First-principles data

DFT-HSE06 gives FePdPt2 (P4/mmm) a formation energy from the elements of -0.43 eV atom⁻¹.